Calculated properties

Crystal & Space group & Case & Method & Remark & E_form [eV] \\
\hline
Ti5CuAl4 & P4/mmm & neutral Cu vacancy, 40-atom cell, from the pure elements & r2SCAN+rVV10 & - & 1.83 \\
monoclinic Ge5Si2C & #6 & F_i (q = 0), 32-atom supercell, referenced to the pure elements & HSE & doubtful: it includes the strain energy of another functional's geometry & -1.50 \\
hexagonal MgZr6Sn & #187 & Sn_i (q = 0), 24-atom supercell, referenced to the pure elements & LDA & doubtful: it includes the strain energy of another functional's geometry & 1.59 \\
monoclinic Pb5SnS5Se & #6 & V_Pb (q = 0) (site 5 of 5), 24-atom supercell, referenced to the pure elements & LDA & doubtful: it includes the strain energy of another functional's geometry & 2.33 \\
orthorhombic AgMnSnSe4 & #74 & V_Mn (q = 0), 28-atom supercell, referenced to the pure elements & GGA-PBEsol & - & 2.42 \\
Mo3VS6Se2 & Pm & neutral Se vacancy (next to 1 Mo and 2 V), 24-atom cell, from the pure elements & LDA & doubtful: it includes the strain energy of another functional's geometry & 2.34 \\
trigonal HgZn3STe3 & #156 & Hg_Zn (q = 0) (next to 3 S and 1 Te), 32-atom supercell, referenced to the pure elements & r²SCAN & - & 0.73 \\
TiRh4Zn2Al & P4/mmm & neutral Al-on-Rh antisite, 32-atom cell, from the pure elements & vdW-DF & doubtful: it includes the strain energy of another functional's geometry & 1.72 \\
tetragonal Cs3CdCl5 & #140 & V_Cs (q = 0) (8-fold site), 36-atom supercell, referenced to the pure elements & r2SCAN+D4 & doubtful: it includes the strain energy of another functional's geometry & 5.56 \\
monoclinic ZrTiGe4O12 & #5 & V_O (q = 0) (site 3 of 6), 36-atom supercell, referenced to the pure elements & SevenNet-0 (machine-learned potential) & - & 3.68 \\
Ru2CoAl3 & P4/nmm & neutral C interstitial, 24-atom cell, from the pure elements & r²SCAN & doubtful & 1.60 \\
orthorhombic Cd8S5SeTe2 & #25 & Se_Te (q = 0), 32-atom supercell, referenced to the pure elements & optB88-vdW & doubtful: it includes the strain energy of another functional's geometry & -0.68 \\
rhombohedral MgPb3S4 & #166 & V_S (q = 0) (next to 6 Pb), 32-atom supercell, referenced to the pure elements & HSE & doubtful: it includes the strain energy of another functional's geometry & 2.21 \\
trigonal Ti6Bi2N & #164 & O_i (q = 0), 27-atom supercell, referenced to the pure elements & r2SCAN+D3(BJ) & - & -4.22 \\
monoclinic K2MoO3S & #12 & Mo_i (q = 0), 28-atom supercell, referenced to the pure elements & mBEEF & doubtful: it includes the strain energy of another functional's geometry & 4.06 \\
rhombohedral HfSn3S7Se & #160 & Sn_i (q = 0), 24-atom supercell, referenced to the pure elements & optB86b-vdW & doubtful: it includes the strain energy of another functional's geometry & -0.66 \\